DFT results

F interstitial in amorphous In-Zn-O (In:Zn = 1:3) (at a site where it rests at charge -1 as a fluoride ion, with F bonded to In at 2.27 Å, Zn at 2.31 Å, Zn at 2.34 Å, In at 2.39 Å, Fermi level at the conduction band minimum, against ½F2) was studied in HSE06 (remark: a learned potential made the glass; not checked against measurements; one site in one model), where its formation energy (charge -1) equals -2.56 eV.
Within ωB97M-V//PBE0-D3(BJ), the gas-phase reaction AlMeCl2 + NH3 → AlMeCl(NH2) + HCl (remark: not checked against measurements) is found to have a reaction enthalpy at 298 K of 60.5 kJ/mol, a Gibbs energy of reaction at 298 K and 1 bar of 61 kJ/mol, a Gibbs energy of reaction at 500 K and 1 bar of 60 kJ/mol and a Gibbs energy of reaction at 700 K and 1 bar of 58 kJ/mol.
Within r2SCAN, N on O's site in amorphous In-Ga-Zn oxide (In:Ga:Zn = 3:1:2) (charge 0, with N bonded to Ga at 1.86 Å, In at 2.10 Å, In at 2.22 Å) (remark: a learned potential made the glass) is found to have a Bader charge of that N of -1.13 e.
the aqueous oxidation of the Si-Si bond of SiH(GeH3)2-SiH3 (a cluster model of SiGe) by peracetic acid (3 further explicit waters, etchant at 1 mol/L, one-step oxidation) was studied in ωB97M-V/SMD//B3LYP-D4 (remark: this method missed its lab check), where its Gibbs energy of the reactant complex relative to the separated reactants (25 °C) equals 22.6 kJ/mol, its Gibbs energy of the transition state relative to the separated reactants (2 Si-O bonds form, Si-Si breaks, O-O breaks and 2 H transfers, 25 °C) equals 114.6 kJ/mol and its Gibbs energy of the product complex relative to the separated reactants (25 °C) equals -461.7 kJ/mol.
Within G0W0 from r²SCAN + r²SCAN relaxation energies, Ru incorporated on the Ti sublattice in cubic perovskite SrTiO3 (remark: not converged with the cell's size; less sure for a partly filled d or f shell; a charge may not be stable; the host's gap is unsure; a doubtful quasiparticle; not checked against measurements) is found to have a transition level above valence band (+4/+3) of 0.48 eV.
An In atom (bonded to 5 O at 2.06 to 2.31 Å and 1 F at 2.27 Å; bonded to the added F; 6.6 Å into the amorphous In3GaZn2O8 from the interface) at an O vacancy with added 2 F (charge 0; 6.6 Å into the amorphous In3GaZn2O8 from the interface) in a stack of amorphous Al2O3 on an amorphous In3GaZn2O8 substrate was studied in HSE06 ΔSCF (remark: atoms' shifts narrowly missed their lab check; one small model of the interface; includes a wider rearrangement of the stack), where its core-level In 3d binding-energy shift (relative to the same atom without the defect) equals 0.42 eV.
Within r²SCAN+rVV10, the reaction O-H* + HfCl4 → O-HfCl3* + HCl at a full inhibitor layer of 2,2,6,6-tetramethyl-3,5-heptanedione (enol) (bound by Hthd + OH* → C11H19O2* + H2O; 1.4 per nm²) on a-SiO2 slab with 4.1 surface OH per nm² (1.45 nm² cell) (remark: not checked against measurements; a higher saddle may lie on the way; an unconfirmed saddle; one patch of a glass that a learned potential made; the reference layer relaxed to a lower form; the slab has a lower form) is found to have a transition-state energy (relative to the separated reactants) of -0.41 eV, an activation barrier (from the adsorbed state) of 0.62 eV and a shift of the transition-state energy by the inhibitor (inhibited less uninhibited surface, each at its best site) of 0.32 eV.
Within RPBE, Cu(100) with 1/4 ML of substitutional Cr in the topmost layer (remark: the added element's arrangement is assumed) is found to have a work function of 4.1 eV.
Within B2GP-PLYP-D3(BJ)//ωB97X-D3(BJ), the gas-phase ion-pair formation e⁻ + Ru(dmbd)(CO) → Ru(CO)⁻ + dmbd⁺ + e⁻ (dmbd: 2,3-dimethylbutadiene) (remark: not checked against measurements; spin-contaminated) is found to have a thermochemical threshold energy at 0 K of 10.34 eV.
Within r2SCAN, an O atom (bonded to 2 Ga and 1 Zn; to 1 In and 2 Ga without the defect; 1.82 Å from the defect) at interstitial H (charge +1; as a hydroxyl; nearest metals In at 2.5 Å, Ga at 2.7 Å, In at 2.7 Å, In at 2.9 Å and Ga at 2.9 Å) in amorphous InGaZnO_x (In/Ga/Zn molar ratio 2/1/2) (remark: such values missed their lab check; a learned potential made the glass) is found to have a quadrupole coupling C_Q of ¹⁷O of 2.42 MHz and a field-gradient asymmetry η of 0.68.
Within PBE0-D3(BJ)//ωB97X-D3(BJ), the gas-phase dissociative electron attachment e⁻ + PGMEA → CH3OCH2CH(CH3)OCO + CH3⁻ (parent molecule: 1-methoxy-2-propyl acetate) (remark: not checked against measurements) is found to have a thermochemical threshold energy at 0 K of 4.00 eV.
Within r²SCAN with HSE06 band edges, Pb incorporated on the Ga sublattice in GaAs (remark: such peaks were too low in GaN; this method missed its lab check on levels) is found to have an emission peak if radiative (hole capture at charge 0) of 1.07 eV.
Within r²SCAN+rVV10, perovskite-structured SrHfO3 ((001) film at +1% biaxial strain, space group Pnma) (remark: not checked against measurements) is found to have a strain energy relative to the stress-free cell of 13.3 meV per formula unit and a mean in-plane stress (positive if tensile) of 3.3 GPa.
Within r2SCAN, an interstitial Sb atom in organosilicate glass (SiCOH) with 25% CH2 bridges (charge +1, Fermi level at mid-gap, mean over cells' lowest sites) (remark: not checked against measurements; the glass is a bond-switching model) is found to have a solution energy (against bulk Sb) of 3.02 eV and a solution energy (against a free Sb atom) of 0.48 eV.
Within r2SCAN, β-Ga2O3 (C2/m) with Nb on 8.33% of the Ga sites (3.2×10²¹ cm⁻³) (periodic array of neutral dopants, site beside 6 O, at the undoped r2SCAN lattice, site symmetry m, no spin-orbit coupling) (remark: not checked against measurements; dopant states pin the Fermi level, so the carrier count is an estimate) is found to have a mean energy of the fourth-lowest majority-spin Nb d level in the conduction band (above the valence band edge) of 4.72 eV, a bottom of the fourth-lowest majority-spin Nb d level in the conduction band (above the valence band edge) of 4.68 eV, a top of the fourth-lowest majority-spin Nb d level in the conduction band (above the valence band edge) of 4.80 eV, a filling of the fourth-lowest majority-spin Nb d level in the conduction band of 0.0 % and a share on Nb of the fourth-lowest majority-spin Nb d level in the conduction band of 74 %.
Within HSE06 on r²SCAN geometries, an O atom (bonded to 1 In and 3 Zn; 3.23 Å from the defect) at an O vacancy (charge 0; the missing O was bonded to 1 In and 3 Zn; nearest metals In at 1.3 Å, Zn at 1.7 Å, Zn at 2.4 Å, Zn at 2.6 Å and Zn at 3.5 Å) in amorphous In-Zn oxide (In:Zn = 1:2) (remark: such values missed their lab check; a learned potential made the glass) is found to have a quadrupole coupling C_Q of ¹⁷O of -3.14 MHz.
Within r²SCAN+rVV10, the 180° domain wall on the (31-40) plane in wurtzite AlN (an IDB* with a kink every 3½ cells, whose step moves those kinks, at +4% biaxial strain across the polar axis) (remark: this method missed its lab check) is found to have an expansion across the wall of 4 pm.
An In atom (bonded to 5 O; 3.49 Å from the defect) at an O vacancy holding two H (charge +2; as one H on metal and a hydroxyl; the missing O was bonded to 2 Ga and 1 Zn; nearest metals Ga at 1.9 Å, Ga at 1.9 Å, Zn at 2.6 Å, In at 3.6 Å and Ga at 3.8 Å) in low-density amorphous InGaZnO4 (5.24 g/cm³) was studied in HSE06 on r²SCAN geometries (remark: such values missed their lab check, which had only other elements; a learned potential made the glass), where its quadrupole coupling C_Q of ¹¹⁵In equals -259 MHz.
As incorporated on the Si sublattice in beta-Si3N4 (charge +1, no free-carrier scattering, 1e20 defects/cm³) was studied in HSE06 (partly with r²SCAN force constants) + T-matrix and Boltzmann transport (remark: the same calculation in r2SCAN missed its lab check on dopants that give free carriers; the defect's scattering is probably a little low; this method makes the pure crystal's conductivity far too high), where its mean phonon-defect scattering rate (2 THz) equals 0.44 ns⁻¹, its mean phonon-defect scattering rate (3 THz) equals 4.0 ns⁻¹, its mean phonon-defect scattering rate (4 THz) equals 12 ns⁻¹, its mean phonon-defect scattering rate (6 THz) equals 100 ns⁻¹, its mean phonon-defect scattering rate (8 THz) equals 85 ns⁻¹ and its mean phonon-defect scattering rate (12 THz) equals 78 ns⁻¹.
The etch step (*Si)2(*SiH)SiBr + H2O(g) → (*Si)2SiBr(OH) + *SiH2 (H2O breaking the Si-Si dimer bond) on (100) silicon with a 2×1 dimer reconstruction and every dimer atom singly H-terminated (1.18 nm² cell) was studied in r²SCAN+rVV10, where its zero-point correction to the activation barrier (from the adsorbed state) equals -0.07 eV, its zero-point correction to the transition-state energy (relative to the separated reactants) equals -0.02 eV, its zero-point correction to the adsorption energy before reaction equals 0.05 eV and its zero-point correction to the reaction energy (from the separated reactants to the product) equals 0.02 eV.
Within rev-vdW-DF2, cyclo[CH(O)CH2CH2CHCHCH2CH2CH] adsorbed on Rh(211) (remark: this method missed its lab check) is found to have a formation energy (against H2O(g), CH4(g) and H2(g)) of 6.30 eV.
C–H bond cleavage in adsorbed 1,3-cyclohexadiene to give cyclo[CH2CHCHCHCHCH]* and H* on Mo(110) (chd: 1,3-cyclohexadiene) was studied in optB88-vdW//rev-vdW-DF2 (remark: not checked against measurements), where its reaction energy (each species adsorbed separately) equals -0.58 eV.
Within harmonic transition-state theory on RPBE//rev-vdW-DF2, the reaction HCOOH* → HCOO* + H* on Ru(0001) precovered with 1.3 PhEt per nm² (1.59 nm² cell, PhEt: ethylbenzene) (remark: any barrier to entering the layer is left out) is found to have a log10 of the reaction probability per collision from the gas (300 °C, if the layer doesn't block it) of -5.1.
Σ5 (210)[001] symmetric tilt grain boundary of Cu3Au-type Al3Sc with substitutional P on Al sites (0.89 solute atoms per nm²) was studied in RPBE (remark: not checked against measurements), where its segregation energy from the same sort of site in bulk Al3Sc (negative if bound) (most stable site) equals -0.86 eV.